First-principles data

According to r²SCAN, F16Ga2Sr5 [Ccce] has a density of 4.33 g/cm³.

At the r²SCAN+U level, AgMn(PO4)2 [C2/m] (remark: elastically unstable) shows a density of 4.23 g/cm³.